Calculated properties

| Compound | Space group | Case | Functional | Remark | Result |
|---|---|---|---|---|---|
| CdCu2O4 | Fd-3m | - | r2SCAN | - | electronic DOS in a window of about ±0.4 eV centered on the Fermi energy 0.960 states/eV per atom |
| ScSb5Se3Te6 | P1 | neutral Te antisite on the Sb site (site 2 of 5), 30-atom cell, μi = μi(pure element) | SevenNet-0+D3(BJ) (machine-learned potential) | - | defect formation energy 0.52 eV |
| Nb2ZrHfS8 | C2/m | - | HSEsol | - | electronic DOS in a window of about ±0.4 eV centered on the Fermi energy 0.290 states/eV per atom |
| ScGeNbO6 | P4_2nm | substitutional Fe on the Ge site, 12.5% Fe-doped | r2SCAN+rVV10 | - | net spin magnetic moment per cell 4 Bohr magnetons; largest atomic spin magnetic moment 3.246 Bohr magnetons |
| 2H-AlCuO2 | - | substitutional Ta on the Cu site, 12.5% Ta-doped | r2SCAN+rVV10 | - | net spin magnetic moment per cell 1.999 Bohr magnetons |
| ScYN2 | P-3m1 | substitutional S on the N site (next to 6 Y), 1 out of 24 | MACE-MPA-0+D3(BJ) (machine-learned potential) | - | ΔE_sub 0.44 eV |
| Ba2SiO4 | P2_1/m | substitutional B on the Si site, 1 out of 8 | HSE06 | - | theoretical maximum gap around the Fermi energy 3.600 eV; theoretical HOMO-LUMO gap 1.889 eV; net spin magnetic moment per cell 1 Bohr magnetons; largest atomic spin magnetic moment 0.568 Bohr magnetons |
| AgRuSc4 | P4/mmm | neutral Ag antisite on the Sc site (next to 4 Ag and 9 Sc), 24-atom cell, μi = μi(pure element) | r2SCAN+SOC | - | defect formation energy -0.04 eV |
| Ru5Mo3(11-20) | P-6m2 | 6.8 Å slab | HISS | - | work function φ 4.29 eV |
| Co6Ti2ZrP6 | Fmmm | - | SevenNet-0 (machine-learned potential) | - | enthalpy of formation -0.85 eV per atom |
| As2Se3 | - | substitutional Si on the As site (6-fold site) in a sheet, 25% Si-doped | rSCAN | doubtful | work function φ 4.38 eV |
| Mo2TiSi2C5 | P3m1 | substitutional Ga on the Si site (site 1 of 2), 1 out of 8 | MS-PBEl | doubtful: it includes the strain energy of another functional's geometry | ΔE_sub 1.34 eV |